DFT results

Within HSE06 hybrid DFT, the (100) face of Ba2MgB2S6 (C2/m) (S termination above Ba, from the bulk band edges) is found to have an E_vac − E_CBM of 2.35 eV.
Within r2SCAN meta-GGA, the (100) face of KNa2P3O9 (P-1) (O termination above KO2, from the bulk band edges) is found to have an E_vac − E_CBM of 1.07 eV.
The (001) surface of monoclinic ZrO2 (P21/c) (ending in O over O and Zr, from the bulk band edges) was studied in HSE06 hybrid DFT, where its E_vac − E_CBM equals 3.01 eV. As measured, ZrO2 (phase not stated) has an electron affinity of 2.5 eV.
Within HSE06 hybrid DFT, the (001) surface of Ca3Ti2O7 (I4/mmm) (ending in TiO2 over Ca, from the bulk band edges) is found to have an E_vac − E_CBM of 3.45 eV.
The (100) surface of Cd2Mn3O8 (C2/m) (ending in Cd over 4 O, from the bulk band edges) was studied in r2SCAN+U, where its E_vac − E_CBM equals 3.30 eV.
The (103) face of SrGeOSe2 (P212121) (SrO (out of SrO2Se) termination above Se, Se, OSe (out of SrO2Se) and GeSe, from the bulk band edges) was studied in HSE06 hybrid DFT, where its E_vac − E_CBM equals 3.05 eV.
The (110) face of half-Heusler HfIrSb (HfIrSb termination above HfIrSb, from the bulk band edges) was studied in HSE06 hybrid DFT, where its E_vac − E_CBM equals 2.78 eV.
The (10-14) face of La2MgGeO6 (R-3) (O termination above O and La2MgGeO2, from the bulk band edges) was studied in HSE06 hybrid DFT, where its E_vac − E_CBM equals 1.42 eV.
Within HSE06 hybrid DFT, the (01-15) surface of Zr2Ru3Sb2 (R3m) (ending in Ru over Zr and Ru, from the bulk band edges) is found to have an E_vac − E_CBM of 2.66 eV.
Within r2SCAN meta-GGA, the (100) face of Sr2GaNbO6 (I4/m) (2 O termination above Sr2GaNbO2, from the bulk band edges) is found to have an E_vac − E_CBM of 2.92 eV.
Within HSE06 hybrid DFT, the (102) face of TmBi2O4Br (P4/mmm) (O termination above O and Bi, from the bulk band edges) (remark: 4f levels left out) is found to have an E_vac − E_CBM of 3.94 eV.
The (01-12) face of MgMn(CO3)2 (R-3) (a half layer of C2O2 termination above 2 O, from the bulk band edges) was studied in r2SCAN+U, where its E_vac − E_CBM equals 2.67 eV.
The (001) surface of weberite-type La3TaO7 (Cmcm) (ending in 2 O over LaTa, from the bulk band edges) was studied in HSE06 hybrid DFT, where its E_vac − E_CBM equals 1.71 eV.
The (001) surface of Ba2TiS4 (Pnma) (ending in Ba over 2 S, from the bulk band edges) was studied in r2SCAN+rVV10, where its E_vac − E_CBM equals 2.45 eV.
The (001) face of AgCuInGaTe4 (I-4) (a half layer of CuIn termination above 2 Te, from the bulk band edges) was studied in HSE06 hybrid DFT, where its E_vac − E_CBM equals 3.93 eV.
The (010) surface of Rb2Ga2O(BO3)2 (P21/c) (ending in O over 2 O, from the bulk band edges) was studied in HSE06 hybrid DFT, where its E_vac − E_CBM equals 1.97 eV.
Within HSE06 hybrid DFT, the (001) face of BaCu2Te2 (Pnma) (CuTe termination above Cu, from the bulk band edges) is found to have an E_vac − E_CBM of 3.50 eV.
The (110) surface of NaGe3P3 (Pmc21) (ending in P over Na, from the bulk band edges) was studied in r2SCAN meta-GGA, where its E_vac − E_CBM equals 3.44 eV.
The (001) face of δ-yttrium(III) sulfide (YS termination above S, from the bulk band edges) was studied in r2SCAN meta-GGA, where its E_vac − E_CBM equals 3.50 eV.
The (001) face of AgCd2GaS4 (I-42m) (a half layer of Cd termination above 2 S, from the bulk band edges) was studied in r2SCAN meta-GGA, where its E_vac − E_CBM equals 4.15 eV.
Within r2SCAN meta-GGA, the (100) face of La4Ga6O15 (Ima2) (a half layer of O termination above GaO2, from the bulk band edges) is found to have an E_vac − E_CBM of 2.23 eV.
The (010) surface of CsN3O4 (Pca21) (ending in O over N, from the bulk band edges) was studied in HSE06 hybrid DFT, where its E_vac − E_CBM equals 3.21 eV.
The (101) face of AgZn2AlS4 (I-42m) (a half layer of Ag termination above S, from the bulk band edges) was studied in r2SCAN meta-GGA, where its E_vac − E_CBM equals 3.78 eV.
Within r2SCAN+U, the (100) face of BaMnB2O5 (P21/c) (O termination above Ba, from the bulk band edges) is found to have an E_vac − E_CBM of 0.05 eV.